First-principles data

SevenNet-l3i5 (machine-learned potential) run on Mg2SnSiN4 (I-4), -3% biaxial strain in the (001) plane finished: E_strain = 12.34 meV per atom, ⟨σ_∥⟩ (tension positive) = -5.477 GPa
MACE-MPA-0 (machine-learned potential) run on Heusler Ni2MnSn (Fm-3m), +1.6% biaxial strain in the (111) plane, other dimensions held finished: E_strain = 7.450 meV per atom, ⟨σ_∥⟩ (tension positive) = 5.106 GPa
MACE-MPA-0 (machine-learned potential) run on AlB2-type ThAl₂, -1.2% axial strain in the [0001] direction finished: E_strain = 0.539 meV per atom, uniaxial stress (+ tensile, − compressive) = -0.593 GPa
Stillinger-Weber (force field) run on 6H-ZnS, -3% (0001) biaxial strain finished: E_strain = 17.31 meV per atom, ⟨σ_∥⟩ (tension positive) = -5.796 GPa
revPBE run on BiNbS₂Se₂, two-dimensional structure, biaxially strained in plane by +3% finished: E_strain = 12.74 meV per atom, mean normal membrane stress (tension positive) = 1.502 N/m
DFT (PBEsol) run on PbI₂, two-dimensional structure, biaxially strained in plane by -1% finished: E_strain = 0.735 meV per atom, mean normal membrane stress (tension positive) = -0.196 N/m
MACE-MPA-0 (machine-learned potential) run on ordered Ge₁.₅Si₁.₅N₄ (C2), +2.25% (010) biaxial strain finished: E_strain = 10.45 meV per atom, ⟨σ_∥⟩ (tension positive) = 6.813 GPa
MACE-MPA-0 (machine-learned potential) run on CdZn₂O₃ (P3m1), -1% (0001) biaxial strain finished: E_strain = 1.379 meV per atom, ⟨σ_∥⟩ (tension positive) = -1.611 GPa
DFT (PBEsol) run on HfW₂S₃Se₃, two-dimensional structure, biaxially strained in plane by +1.5% finished: E_strain = 6.174 meV per atom, mean normal membrane stress (tension positive) = 2.019 N/m
PET-OMAD-S (machine-learned potential) run on Sc3AlO6 (Cm), +0.8% uniaxial strain along [010] finished: E_strain = 0.618 meV per atom, uniaxial stress (+ tensile, − compressive) = 2.202 GPa
DFT (PBEsol) run on W2MoS4Se2, sheet, +1% biaxial strain in its plane finished: E_strain = 2.807 meV per atom, mean normal membrane stress (tension positive) = 1.624 N/m
DFT (PBEsol) run on HfPtSi (Pnma), under biaxial strain of +3.6% in the (001) plane, other dimensions fixed finished: E_strain = 53.77 meV per atom, ⟨σ_∥⟩ (tension positive) = 13.94 GPa